First-principles data

formula	symmetry	case	theory	net atomic charge of W from Bader analysis, defect charge state +1 [e]	net atomic charge of W from Bader analysis, defect charge state 0 [e]	net atomic charge of W from Bader analysis, defect charge state -1 [e]
AlGa₃P₄	P4̄3m	W atom occupying a Ga lattice site, ordered phase of the alloy	r2SCAN	1.17	1.03	0.89